Compound  Case  Functional  Remark  Result
aqueous cleavage of the B-O bond of B(OH)2-OSi(OH)3 (a cluster model of borosilicate glass) by HO2⁻ (keeping its O-O bond)  3 further explicit waters, etchant at 1 mol/L, associative path  LC-ωPBE-D3(BJ)/SMD//B3LYP-D4  this method missed its lab check  ΔG(separated reactants → reactant complex) at 25 °C -11.8 kJ/mol; first transition-state free energy referenced to the reactants at infinite separation (boron–oxygen bond formation, 25 °C) 12.4 kJ/mol; Gibbs free energy change for forming the intermediate adduct from the separated reactants at 25 °C -33.7 kJ/mol; Gibbs free energy of TS2 (B–O bond cleavage) relative to the separated reactants at 25 °C 18.7 kJ/mol; G$_{rel}$ of the product complex (25 °C, reference: infinitely separated reactants) 1.1 kJ/mol
aqueous oxidation of the Si-H bond of Si(SiH3)(CH3)(OH)-H (a cluster model of silicon with carbon) by HO2⁻  3 further explicit waters, etchant at 1 mol/L, multistep oxidation  r2SCAN-D4/SMD//B3LYP-D4  this method missed its lab check  ΔG(separated reactants → reactant complex) at 25 °C -10.2 kJ/mol; Gibbs free energy change for forming the intermediate adduct from the separated reactants at 25 °C 15.1 kJ/mol; ΔG(TS2) vs. separated reactants (O–H formation, Si–H and O–O scission, H transfer, 25 °C) 17.9 kJ/mol; G$_{rel}$ of the product complex (25 °C, reference: infinitely separated reactants) -442.0 kJ/mol
Si–Si bond oxidation in SiH$_{2}$(OH)-SiF$_{3}$ (Si cluster model) by aqueous HO$_{2}$⁻  3 further explicit waters, etchant at 1 mol/L, multistep oxidation  PBE0-D3(BJ)/SMD//B3LYP-D4  this method missed its lab check  ΔG(separated reactants → reactant complex) at 25 °C -23.4 kJ/mol; ΔG$_{TS1}$ vs. isolated reactants (Si–O bond making plus 3 H transfers, T = 25 °C) -12.3 kJ/mol; free energy of the intermediate before bond cleavage with respect to the isolated reactants at 25 °C -58.8 kJ/mol; Gibbs energy at 25 °C of the 2nd TS (forming bond Si–O, breaking bonds Si–Si and O–O, 3 hydrogen transfers) minus that of the separated reactants -35.6 kJ/mol; G$_{rel}$ of the product complex (25 °C, reference: infinitely separated reactants) -621.2 kJ/mol
aqueous cleavage of the Si-As bond of Si(OH)3-AsH2 (a cluster model of arsenic-doped silicon) by water  3 further explicit waters, in pure water, associative path  PBE0-D3(BJ)/SMD//B3LYP-D4  this method missed its lab check  ΔG(separated reactants → reactant complex) at 25 °C 5.8 kJ/mol; Gibbs free energy of the first intermediate (adduct) relative to the separated reactants at 25 °C 60.3 kJ/mol; Gibbs free energy of TS2 (Si–As bond cleavage) relative to the separated reactants at 25 °C 73.9 kJ/mol; Gibbs free energy of the second intermediate (bond cleaved, new group on the central atom) relative to the separated reactants at 25 °C 58.1 kJ/mol; G$_{rel}$ of the product complex (25 °C, reference: infinitely separated reactants) -58.8 kJ/mol
HCl attack on a SiH$_{2}$(GeH$_{3}$)-GeH$_{3}$ cluster representing SiGe with Si–Ge bond rupture in aqueous medium  3 further explicit waters, etchant at 1 mol/L, its parts already together, direct path with no adduct  ωB97M-V/C-PCM//B3LYP-D4  this method missed its lab check  ΔG(separated reactants → reactant complex) at 25 °C 48.9 kJ/mol; free energy at 25 °C of the bond-cleaved intermediate with a new group on the centre, relative to the isolated reactants 121.3 kJ/mol; G$_{rel}$ of the product complex (25 °C, reference: infinitely separated reactants) -16.3 kJ/mol
aqueous cleavage of the Hf-O bond of Hf(OH)3-OY(OH)2(H2O) (a cluster model of doped or mixed HfO2) by HCl  3 further explicit waters, etchant at 1 mol/L, its parts already together, a path on which the metal first binds the new group  LC-ωPBE-D3(BJ)/SMD//B3LYP-D4  this method missed its lab check; includes the metal's uptake of water; the metal may hold too few waters; forms with a further bridge, which can be much lower, were left out  ΔG(separated reactants → reactant complex) at 25 °C -147.4 kJ/mol; first transition-state free energy referenced to the reactants at infinite separation (hafnium–chlorine bond formation, 25 °C) -131.8 kJ/mol; relative free energy of the pre-cleavage intermediate carrying a new non-aqua ligand on the metal (25 °C, sum of isolated reactants set to zero) -161.2 kJ/mol; Gibbs free energy of TS2 (Hf–O bond cleavage) relative to the separated reactants at 25 °C -85.5 kJ/mol; G$_{rel}$ of the product complex (25 °C, reference: infinitely separated reactants) -99.7 kJ/mol
HF attack on a Sn(OH)$_{3}$-OSn(OH)$_{3}$ cluster representing SnO$_{2}$ with Sn–O bond rupture in aqueous medium  3 further explicit waters, etchant at 1 mol/L, a path on which the metal first binds the new group  ωB97M-V/C-PCM//B3LYP-D4  this method missed its lab check; includes the metal's uptake of water; the metal may hold too few waters; forms with a further bridge, which can be much lower, were left out  ΔG(separated reactants → reactant complex) at 25 °C -82.5 kJ/mol; ΔG$_{TS1}$ vs. isolated reactants (Sn–F bond making plus 2 H transfers, T = 25 °C) -58.9 kJ/mol; relative free energy of the pre-cleavage intermediate carrying a new non-aqua ligand on the metal (25 °C, sum of isolated reactants set to zero) -121.8 kJ/mol; Gibbs free energy of TS2 (Sn–O bond cleavage) relative to the separated reactants at 25 °C -78.0 kJ/mol; G$_{rel}$ of the product complex (25 °C, reference: infinitely separated reactants) -88.9 kJ/mol
aqueous-phase Si–C scission by HF in the SiF$_{3}$-CH$_{2}$SiH$_{3}$ cluster model of SiC or SiCO  3 further explicit waters, etchant at 1 mol/L, associative path  r2SCAN-D4/SMD//B3LYP-D4  this method missed its lab check  ΔG(separated reactants → reactant complex) at 25 °C 28.9 kJ/mol; Gibbs energy of activation for TS1 measured from the separated reactants (Si-F formation and H transfer, 25 °C) 36.6 kJ/mol; Gibbs free energy change for forming the intermediate adduct from the separated reactants at 25 °C 12.3 kJ/mol; Gibbs energy of the second transition state relative to the separated reactants (Si-O forms, Si-C breaks and 2 H transfers, 25 °C) 126.0 kJ/mol; G$_{rel}$ of the product complex (25 °C, reference: infinitely separated reactants) -71.4 kJ/mol